{"formula": "non-crystalline In–Ga–Zn oxide with [In]:[Ga]:[Zn] = 4:2:3", "case": "Zn atom (bonded to 5 O; 3.45 Å from the defect) at an O vacancy holding one H (charge +1; as H on metal; the missing O was bonded to 2 In and 1 Ga; nearest metals Ga at 1.7 Å, In at 2.2 Å, In at 2.3 Å, Zn at 2.7 Å and Zn at 3.5 Å)", "xc": "r2SCAN", "remark": "not checked against measurements; a learned potential made the glass; without the cell's charged background, about 0.2 eV higher per unit of positive charge; with the core hole its sign may differ", "initial-state Zn 1s binding-energy shift (relative to its element's mean in the defect-free film) [eV]": 0.04, "initial-state Zn 1s binding-energy shift (relative to the same atom without the defect) [eV]": 0.12}
{"formula": "amorphous InGaZnO₄ (a-InGaZnO₄)", "case": "Zn atom (bonded to 4 O; 3.95 Å from the defect) at interstitial H (charge +1; as a hydroxyl; nearest metals Ga at 2.4 Å, Ga at 2.5 Å, In at 2.5 Å, In at 2.6 Å and Zn at 3.3 Å)", "xc": "r2SCAN", "remark": "not checked against measurements; a learned potential made the glass; without the cell's charged background, about 0.2 eV higher per unit of positive charge; with the core hole its sign may differ", "initial-state Zn 1s binding-energy shift (relative to its element's mean in the defect-free film) [eV]": -0.09, "initial-state Zn 1s binding-energy shift (relative to the same atom without the defect) [eV]": 0.00}
{"formula": "non-crystalline In–Ga–Zn oxide with [In]:[Ga]:[Zn] = 5:1:6", "case": "Zn atom (neighbours O at 1.91, 1.98, 1.98 and 2.34 Å; nearest metal Zn at 3.05 Å), pristine, quenched model 2", "xc": "r2SCAN", "remark": "not checked against measurements; a learned potential made the glass", "initial-state Zn 1s binding-energy shift (relative to its element's mean in the defect-free film) [eV]": 0.32}
{"formula": "non-crystalline In–Ga–Zn oxide with [In]:[Ga]:[Zn] = 3:1:2", "case": "Zn atom (bonded to 5 O; to 3 O without the defect; 3.44 Å from the defect) at interstitial H (charge -1; as a hydroxyl; nearest metals Ga at 2.5 Å, In at 2.8 Å, Zn at 2.8 Å, Zn at 3.2 Å and Ga at 3.3 Å)", "xc": "r2SCAN", "remark": "not checked against measurements; a learned potential made the glass; it may ionize in a larger cell; metals trap two of the electrons, and in HSE06 such forms are almost never as stable as charge +1; without the cell's charged background, about 0.2 eV higher per unit of positive charge; with the core hole its sign may differ", "initial-state Zn 1s binding-energy shift (relative to its element's mean in the defect-free film) [eV]": 0.29, "initial-state Zn 1s binding-energy shift (relative to the same atom without the defect) [eV]": -0.44}
{"formula": "amorphous ternary oxide containing indium and zinc in a mole ratio of 1 to 3", "case": "Zn atom (bonded to 3 O; to 4 O without the defect; 3.68 Å from the defect) at interstitial H (charge -1; as a hydroxyl; nearest metals Zn at 2.4 Å, In at 2.5 Å, Zn at 2.6 Å, In at 2.6 Å and Zn at 2.8 Å)", "xc": "r2SCAN", "remark": "not checked against measurements; a learned potential made the glass; metals trap two of the electrons, and in HSE06 such forms are almost never as stable as charge +1; includes a lasting rearrangement of the glass; without the cell's charged background, about 0.2 eV higher per unit of positive charge; with the core hole its sign may differ", "initial-state Zn 1s binding-energy shift (relative to its element's mean in the defect-free film) [eV]": 0.67, "initial-state Zn 1s binding-energy shift (relative to the same atom without the defect) [eV]": 1.00}
{"formula": "amorphous In-Ga-Zn oxide (In:Ga:Zn = 1:3:6)", "case": "Zn atom (bonded to 3 O; 2.52 Å from the defect) at interstitial H (charge -1; as a hydroxyl; nearest metals Zn at 2.4 Å, Zn at 2.5 Å, Ga at 2.8 Å, Ga at 2.9 Å and Zn at 2.9 Å)", "xc": "r2SCAN", "remark": "not checked against measurements; a learned potential made the glass; it may ionize in a larger cell; metals trap two of the electrons, and in HSE06 such forms are almost never as stable as charge +1; without the cell's charged background, about 0.2 eV higher per unit of positive charge; with the core hole its sign may differ", "initial-state Zn 1s binding-energy shift (relative to its element's mean in the defect-free film) [eV]": 0.26, "initial-state Zn 1s binding-energy shift (relative to the same atom without the defect) [eV]": -0.46}
{"formula": "non-crystalline In–Ga–Zn oxide with [In]:[Ga]:[Zn] = 1:1:4", "case": "Zn atom (bonded to 4 O; 2.08 Å from the defect) at an O vacancy (charge +2; the missing O was bonded to 4 Zn; nearest metals Zn at 2.0 Å, Zn at 2.1 Å, Zn at 2.2 Å, Zn at 2.8 Å and Zn at 3.3 Å)", "xc": "r2SCAN", "remark": "not checked against measurements; a learned potential made the glass; without the cell's charged background, about 0.2 eV higher per unit of positive charge; with the core hole its sign may differ", "initial-state Zn 1s binding-energy shift (relative to its element's mean in the defect-free film) [eV]": 0.18, "initial-state Zn 1s binding-energy shift (relative to the same atom without the defect) [eV]": 0.22}
{"formula": "amorphous In-Ga-Zn oxide (In:Ga:Zn = 3:1:1)", "case": "Zn atom (bonded to 4 O; 3.60 Å from the defect) at an O vacancy (charge 0; the missing O was bonded to 3 In; nearest metals In at 1.7 Å, In at 1.8 Å, In at 2.2 Å, In at 3.2 Å and Ga at 3.6 Å)", "xc": "r2SCAN", "remark": "not checked against measurements; a learned potential made the glass; with the core hole its sign may differ", "initial-state Zn 1s binding-energy shift (relative to its element's mean in the defect-free film) [eV]": 0.28, "initial-state Zn 1s binding-energy shift (relative to the same atom without the defect) [eV]": 0.01}
{"formula": "amorphous ternary oxide containing gallium and zinc in a mole ratio of 5 to 1", "case": "Zn atom (neighbours O at 1.86, 1.94 and 1.95 Å; nearest metal Ga at 3.13 Å; 2.93 Å from the defect) at interstitial H (charge +1; as a hydroxyl; nearest metals Ga at 2.5 Å, Ga at 2.5 Å, Zn at 2.6 Å, Zn at 2.9 Å and Ga at 3.1 Å)", "xc": "r2SCAN", "remark": "not checked against measurements; a learned potential made the glass; without the cell's charged background, about 0.2 eV higher per unit of positive charge; with the core hole its sign may differ", "initial-state Zn 1s binding-energy shift (relative to its element's mean in the defect-free film) [eV]": 1.02, "initial-state Zn 1s binding-energy shift (relative to the same atom without the defect) [eV]": 0.86}
{"formula": "non-crystalline In–Ga–Zn oxide with [In]:[Ga]:[Zn] = 1:1:2", "case": "Zn atom (neighbours O at 1.85, 1.90 and 1.92 Å; nearest metal Zn at 2.72 Å; 1.73 Å from the defect) at an O vacancy (charge +2; the missing O was bonded to 2 In and 2 Zn; nearest metals Zn at 1.7 Å, In at 2.6 Å, Ga at 3.0 Å, Zn at 3.1 Å and Zn at 3.2 Å)", "xc": "r2SCAN", "remark": "not checked against measurements; a learned potential made the glass; includes a lasting rearrangement of the glass; without the cell's charged background, about 0.2 eV higher per unit of positive charge; with the core hole its sign may differ", "initial-state Zn 1s binding-energy shift (relative to its element's mean in the defect-free film) [eV]": 1.12, "initial-state Zn 1s binding-energy shift (relative to the same atom without the defect) [eV]": 1.03}
{"formula": "amorphous ternary oxide containing indium and zinc in a mole ratio of 1 to 5", "case": "Zn atom (bonded to 3 O; to 4 O without the defect; 3.74 Å from the defect) at an O vacancy holding one H (charge -1; as H on metal; the missing O was bonded to 1 In and 3 Zn; nearest metals Zn at 1.8 Å, Zn at 2.2 Å, In at 2.3 Å, Zn at 2.5 Å and Zn at 3.1 Å)", "xc": "r2SCAN", "remark": "not checked against measurements; a learned potential made the glass; it may ionize in a larger cell; metals trap two of the electrons, and in HSE06 such forms are almost never as stable as charge +1; without the cell's charged background, about 0.2 eV higher per unit of positive charge; with the core hole its sign may differ", "initial-state Zn 1s binding-energy shift (relative to its element's mean in the defect-free film) [eV]": 0.55, "initial-state Zn 1s binding-energy shift (relative to the same atom without the defect) [eV]": 0.64}
{"formula": "amorphous ternary oxide containing indium and zinc in a mole ratio of 1 to 1", "case": "Zn atom (bonded to 4 O; 3.93 Å from the defect) at interstitial H (charge -1; as a hydroxyl; nearest metals Zn at 2.5 Å, In at 2.6 Å, In at 2.7 Å, Zn at 2.8 Å and In at 2.8 Å)", "xc": "r2SCAN", "remark": "not checked against measurements; a learned potential made the glass; it may ionize in a larger cell; metals trap two of the electrons, and in HSE06 such forms are almost never as stable as charge +1; includes a lasting rearrangement of the glass; without the cell's charged background, about 0.2 eV higher per unit of positive charge; with the core hole its sign may differ", "initial-state Zn 1s binding-energy shift (relative to its element's mean in the defect-free film) [eV]": -0.17, "initial-state Zn 1s binding-energy shift (relative to the same atom without the defect) [eV]": -0.27}
{"formula": "amorphous ternary oxide containing indium and zinc in a mole ratio of 1 to 2", "case": "Zn atom (bonded to 4 O; 3.54 Å from the defect) at an O vacancy holding two H (charge +2; as one H on metal and a hydroxyl; the missing O was bonded to 2 In and 2 Zn; nearest metals Zn at 1.9 Å, In at 2.0 Å, In at 2.3 Å, Zn at 3.0 Å and Zn at 3.5 Å)", "xc": "r2SCAN", "remark": "not checked against measurements; a learned potential made the glass; without the cell's charged background, about 0.2 eV higher per unit of positive charge; with the core hole its sign may differ", "initial-state Zn 1s binding-energy shift (relative to its element's mean in the defect-free film) [eV]": -0.11, "initial-state Zn 1s binding-energy shift (relative to the same atom without the defect) [eV]": -0.08}
{"formula": "non-crystalline In–Ga–Zn oxide with [In]:[Ga]:[Zn] = 5:1:3", "case": "Zn atom (bonded to 4 O; 2.96 Å from the defect) at interstitial H (charge +1; as a hydroxyl; nearest metals Zn at 2.4 Å, In at 2.7 Å, Ga at 2.8 Å, In at 2.8 Å and Zn at 3.0 Å)", "xc": "r2SCAN", "remark": "not checked against measurements; a learned potential made the glass; without the cell's charged background, about 0.2 eV higher per unit of positive charge; with the core hole its sign may differ", "initial-state Zn 1s binding-energy shift (relative to its element's mean in the defect-free film) [eV]": 0.37, "initial-state Zn 1s binding-energy shift (relative to the same atom without the defect) [eV]": 0.27}
{"formula": "amorphous ternary oxide containing gallium and zinc in a mole ratio of 1 to 5", "case": "Zn atom (bonded to 4 O; 3.42 Å from the defect) at an O vacancy (charge 0; the missing O was bonded to 4 Zn; nearest metals Zn at 1.5 Å, Zn at 1.7 Å, Zn at 2.0 Å, Zn at 2.1 Å and Zn at 2.8 Å)", "xc": "r2SCAN", "remark": "not checked against measurements; a learned potential made the glass; with the core hole its sign may differ", "initial-state Zn 1s binding-energy shift (relative to its element's mean in the defect-free film) [eV]": -0.26, "initial-state Zn 1s binding-energy shift (relative to the same atom without the defect) [eV]": 0.00}
{"formula": "amorphous In-Ga-Zn oxide (In:Ga:Zn = 1:3:2)", "case": "Zn atom (bonded to 4 O; 2.55 Å from the defect) at interstitial H (charge +1; as a hydroxyl; nearest metals Zn at 2.4 Å, Zn at 2.5 Å, In at 2.6 Å, Ga at 2.6 Å and In at 2.7 Å)", "xc": "r2SCAN", "remark": "not checked against measurements; a learned potential made the glass; without the cell's charged background, about 0.2 eV higher per unit of positive charge; with the core hole its sign may differ", "initial-state Zn 1s binding-energy shift (relative to its element's mean in the defect-free film) [eV]": -0.11, "initial-state Zn 1s binding-energy shift (relative to the same atom without the defect) [eV]": 0.12}
{"formula": "amorphous Ga-Zn oxide (Ga:Zn = 1:2)", "case": "Zn atom (bonded to 5 O; 2.59 Å from the defect) at an O vacancy (charge +2; the missing O was bonded to 4 Zn; nearest metals Zn at 2.2 Å, Zn at 2.6 Å, Zn at 3.0 Å, Ga at 3.1 Å and Zn at 3.2 Å)", "xc": "r2SCAN", "remark": "not checked against measurements; a learned potential made the glass; without the cell's charged background, about 0.2 eV higher per unit of positive charge; with the core hole its sign may differ", "initial-state Zn 1s binding-energy shift (relative to its element's mean in the defect-free film) [eV]": 0.51, "initial-state Zn 1s binding-energy shift (relative to the same atom without the defect) [eV]": 0.19}
{"formula": "amorphous In-Ga-Zn oxide (In:Ga:Zn = 2:1:1)", "case": "Zn atom (bonded to 4 O; 2.45 Å from the defect) at an O vacancy (charge +2; the missing O was bonded to 3 In and 1 Zn; nearest metals In at 2.4 Å, Zn at 2.5 Å, In at 2.6 Å, In at 2.6 Å and In at 3.4 Å)", "xc": "r2SCAN", "remark": "not checked against measurements; a learned potential made the glass; without the cell's charged background, about 0.2 eV higher per unit of positive charge; with the core hole its sign may differ", "initial-state Zn 1s binding-energy shift (relative to its element's mean in the defect-free film) [eV]": 0.42, "initial-state Zn 1s binding-energy shift (relative to the same atom without the defect) [eV]": 0.20}
{"formula": "non-crystalline In–Ga–Zn oxide with [In]:[Ga]:[Zn] = 2:1:3", "case": "Zn atom (bonded to 5 O; 2.63 Å from the defect) at interstitial H (charge -1; as H on metal; nearest metals Ga at 1.6 Å, Ga at 2.0 Å, Zn at 2.6 Å, Zn at 3.1 Å and In at 3.3 Å)", "xc": "r2SCAN", "remark": "not checked against measurements; a learned potential made the glass; usually not the lowest form at this charge; without the cell's charged background, about 0.2 eV higher per unit of positive charge; with the core hole its sign may differ", "initial-state Zn 1s binding-energy shift (relative to its element's mean in the defect-free film) [eV]": 0.12, "initial-state Zn 1s binding-energy shift (relative to the same atom without the defect) [eV]": 0.12}
{"formula": "non-crystalline In–Ga–Zn oxide with [In]:[Ga]:[Zn] = 2:3:1", "case": "Zn atom (bonded to 4 O; 3.48 Å from the defect) at an O vacancy (charge +2; the missing O was bonded to 1 In and 2 Ga; nearest metals Ga at 2.2 Å, In at 2.3 Å, Ga at 2.4 Å, Ga at 3.4 Å and Zn at 3.5 Å)", "xc": "r2SCAN", "remark": "not checked against measurements; a learned potential made the glass; without the cell's charged background, about 0.2 eV higher per unit of positive charge; with the core hole its sign may differ", "initial-state Zn 1s binding-energy shift (relative to its element's mean in the defect-free film) [eV]": -0.23, "initial-state Zn 1s binding-energy shift (relative to the same atom without the defect) [eV]": 0.07}
{"formula": "amorphous In-Ga-Zn oxide (In:Ga:Zn = 4:1:1)", "case": "Zn atom (bonded to 5 O; to 4 O without the defect; 2.66 Å from the defect) at interstitial H (charge -1; as a hydroxyl; nearest metals In at 2.6 Å, In at 2.6 Å, Zn at 2.7 Å, In at 2.8 Å and In at 2.8 Å)", "xc": "r2SCAN", "remark": "not checked against measurements; a learned potential made the glass; metals trap two of the electrons, and in HSE06 such forms are almost never as stable as charge +1; without the cell's charged background, about 0.2 eV higher per unit of positive charge; with the core hole its sign may differ", "initial-state Zn 1s binding-energy shift (relative to its element's mean in the defect-free film) [eV]": -0.07, "initial-state Zn 1s binding-energy shift (relative to the same atom without the defect) [eV]": -0.24}